DFT results

The Si_P defect in α-cadmium diphosphide (site 4a at 0.12 0.44 0.35) was studied in DD-RSH-CAM, where its ε(0/+1) − Ev equals 0.24 eV, its donor ionization energy (0/+1) equals 1.93 eV, its acceptor ionization energy (-1/0) equals 0.74 eV and its Ec − ε(-1/0) equals 1.43 eV.